Calculations on the etch step (*O)3Si(OCH3) + HF(g) + H2O(g) → (*O)2SiF(OCH3) + *OH + H2O(g) (HF breaking the Si-O back bond, with H2O as the proton's relay) on α-cristobalite SiO<sub>2</sub>(101) with 4.9 OCH<sub>3</sub> per nm² (simulation cell of 1.63 nm²) with transition-state theory on HSE06-D3(BJ)//r2SCAN+rVV10 with a CCSD(T) cluster correction (remark: r2SCAN+rVV10 missed its lab check on barriers) yield a log₁₀[k(25 °C)/s⁻¹] for reaction from the adsorbed complex of -14.7, a log₁₀[k(250 °C)/s⁻¹] for reaction from the adsorbed complex of -3.6 and a log₁₀[k(600 °C)/s⁻¹] for reaction from the adsorbed complex of 2.3.
With transition-state theory on rev-vdW-DF2//r2SCAN+rVV10, we obtain for the reaction O-H* + O-Zr(C5H5)(NMe2)2* → (O)2Zr(C5H5)(NMe2)* + HNMe2 (later ligand exchange; following O-H* + ZrCp(NMe2)3 → O-Zr(C5H5)(NMe2)2* + HNMe2; the grafted Zr is bonded to two O of the surface) on m-HfO<sub>2</sub>(-111) surface with mixed hydroxylation, 2.3 bridging and 2.3 terminal OH per nm² (A = 1.31 nm² per surface cell) (remark: r2SCAN+rVV10 missed its lab check on barriers; a higher saddle may lie on the way; the products lie above the transition state) a log k (base 10, s⁻¹), 100 °C of 0.1, a log k (base 10, s⁻¹), 200 °C of 2.9, a log k (base 10, s⁻¹), 300 °C of 4.8 and a log k (base 10, s⁻¹), 400 °C of 6.0.